Simulation summary

DFT (r2SCAN) predicts that CaTiTeO6 in P-31c has a conduction-band effective mass of 1.30 m_0.
DFT (r2SCAN) predicts that CuInHfS$_{3}$ in P2$_{1}$/m has a conduction-band effective mass of 0.81 m_0.
DFT (r2SCAN) gives HfSnSi$_{2}$O$_{7}$ in C2 a conduction-band effective mass of 1.20 m_0.
DFT (r2SCAN) predicts that neodymium orthoantimonate (NdSbO$_{4}$) in P2$_{1}$/c has a conduction-band effective mass of 0.57 m_0.
DFT (r2SCAN) gives LiMgIrH6 in P-43m a conduction-band effective mass of 0.52 m_0.
r²SCAN+rVV10 gives RbTlPbBr$_{6}$ in P312 a conduction-band effective mass of 1.00 m_0.
DFT (r2SCAN) gives CoPTe in Pca2$_{1}$ a conduction-band effective mass of 1.30 m_0.
r²SCAN+rVV10 predicts that TlHIBr in R3m has a conduction-band effective mass of 0.55 m_0.
DFT (r2SCAN) gives RbPb2PuO6 in R3 a conduction-band effective mass of 30.00 m_0.
r²SCAN+U gives Mo$_{2}$P$_{4}$O$_{15}$ in P2$_{1}$/c a conduction-band effective mass of 49.00 m_0.
r²SCAN+U predicts that BaSrMn$_{2}$O$_{5}$ in P4/mmm has a conduction-band effective mass of 1.10 m_0.
r²SCAN+rVV10 predicts that CsLiZnPo$_{2}$ in I$\bar{4}$m2 has a conduction-band effective mass of 0.14 m_0.
r²SCAN+rVV10 gives RbPuGeS$_{3}$ in P2$_{1}$/m a conduction-band effective mass of 0.73 m_0.
r²SCAN+rVV10 gives C$_{8}$H$_{20}$N$_{6}$NiS$_{2}$ in P$\bar{1}$ a conduction-band effective mass of 4.40 m_0.
r²SCAN+rVV10 gives TlMgPuBr$_{6}$ in P$\bar{3}$1c a conduction-band effective mass of 43.00 m_0.
r²SCAN+U predicts that Zn$_{2}$VO$_{4}$ in Imma has a conduction-band effective mass of 5.60 m_0.